Simulation summary

Formula; Space group; System; lab value; Method; Remark; Result
Mg₄N₂S; No. 166; La substitutional on Mg (La_Mg); -; a hydrogen-like model (on r2SCAN+rVV10's band mass); a hydrogen-like estimate; "defect's deepest level by HSE06, from the nearer band edge 0.02 eV; La's donor level below the conduction-band bottom, by HSE06 0.02 eV"
N₃NaZr₂ (010); No. 71; -; -; DFT (PBEsol); -; ionization potential 3.75 eV
Ba₅O₄; No. 87; -; -; DFT (r2SCAN); -; "mean surface energy of the equilibrium shape 0.31 J/m²; share of the equilibrium shape on its main form of face 26 %; flatness of the equilibrium shape 1.09; elongation of the equilibrium shape 1; sphericity of the equilibrium shape 0.92; formation energy of a 5 nm particle -2.325 eV per atom"
Ti2SnN; P63/mmc; (10-10) surface; -; DFT (r2SCAN); -; work function 3.61 eV
AlAs₄In₃; No. 215; -; -; hybrid DFT (HSE06); -; volume 26.9 Å³/atom
Cr2B9P13; P3m1; -; -; DFT (r2SCAN); -; volume 12.3 Å³/atom
Ba2HfO4; I4/mmm; -; -; DFT (PBEsol); -; volume 16.4 Å³/atom
N₃O₂RbZr₄; No. 166; -; -; DFT (r2SCAN); -; "density 6.46 g/cm³; energy above competing phases 218 meV/atom; cohesive energy 6.43 eV/atom; states at Fermi level 0.20 per eV per atom"
Hf10Ga7; P-31m; -; -; DFT (r2SCAN); -; volume 19.2 Å³/atom
CoCu₁₁O₁₆RbSr₃; No. 8; -; -; hybrid DFT (HSE06); -; volume 14.2 Å³/atom
BaCrO₄; No. 88; -; -; DFT (r2SCAN); -; "shear modulus 19 GPa; Young's modulus 53 GPa"
beta-WB; Cmcm; (111) surface; -; DFT (r2SCAN); -; adsorption energy of whole NH3 in r2SCAN -1.23 eV
BiSe₃Tl₃ (101̄1); No. 160; -; -; DFT (r2SCAN); -; surface energy 0.15 J/m2
Cd₃InLiMgO₆; No. 5; -; -; DFT (r2SCAN); -; formation energy -1.74 eV/atom
Si₂SmTc₂ (116); No. 139; -; -; DFT (r2SCAN); -; surface energy 1.78 J/m2
Sc2GeSe; P63/mmc; -; -; DFT (r2SCAN); -; bulk modulus 81 GPa
Al₂CIn₂; No. 164; -; -; DFT (r2SCAN); -; volume 17.7 Å³/atom
F₄₀Ge₂Mg₃Zn₁₅; No. 1; -; -; hybrid DFT (HSE06); -; formation energy -2.61 eV/atom
Cl₅Pb₂Tl; No. 14; -; -; r2SCAN+rVV10; -; magnetic moment 0.00 μB/atom
zinc-blende ZnS; F-43m; -; band gap = 3.8 eV (sphalerite, p-type), density = 4 g/cm³ (sphalerite, specific gravity); r2SCANh; -; "calculated least direct gap 3.37 eV; density 4.13 g/cm³; energy above competing phases -620 meV/atom"
Ba₉O₂₇W₇; No. 166; -; -; DFT (r2SCAN); -; "largest atomic moment 0.59 μB; magnetisation 0.01 T; size of the spin polarisation at Fermi level 1 %; lead of parallel spins over the best other order -36 meV per magnetic atom"
FrRbS; No. 189; -; -; G₀W₀@r2SCAN; -; calculated excess of the least direct gap over the band gap by G0W0, before the exciton 0.00 eV
GaGe₂LiNi₄Zn₄; No. 74; -; -; r2SCAN+rVV10; -; "density 7.69 g/cm³; energy above competing phases 48 meV/atom; cohesive energy 3.51 eV/atom; states at Fermi level 0.34 per eV per atom"
Ga₄Ni (105); No. 139; no spin; -; DFT (r2SCAN); -; work function 4.21 eV